DFT results

SnSiO4 (space group P21, #4) / MACE-MPA-0 (machine-learned potential) / average volume per atom 15.7 Å³ per atom
Sr2HfZrO6 (space group R3m, #160) / DFT (PBEsol) / formation energy -3.40 eV per atom
MgCdZnO3 (space group Cmc21, #36), N_O (next to 1 Cd, 1 Mg and 2 Zn), doped with 16.7% nitrogen / DFT-LDA / total spin moment ms of the cell 0.990 μB / max. atomic spin moment ms 0.255 μB
NbW2 (space group P-3m1), (10-10) surface, 7.8 Å film / DFT (PBEsol) / surface energy σ 3.67 J/m²